Calculated properties

Q: What does RPBE give for cubic Nb (niobium) [Im-3m] (in shear on (110) along [001], other stresses relaxed) (remark: not checked against measurements; in r2SCAN an instability sets in before the peak)?
A: The engineering shear strain at the peak stress is 38.5 %.